Simulation summary

Calculations on the Ti(Zr)–C(O) complex in monoclinic ZrO2 in P21/c, monoclinic (charge -1, spin 1/2, on the O site with 4 Zr at a mean 2.21 Å, about C1 symmetry, nucleus: Zr with 6 O at 2.04 to 2.30 Å and 1 C at 2.35 Å, 2.35 Å from the atom with the most spin) with PBEsol on HSE06 geometries (remark: not checked against measurements; this charge is never the stable one) yield a quadrupole interaction constant eQV_zz/h for zirconium-91 of -22.1 MHz.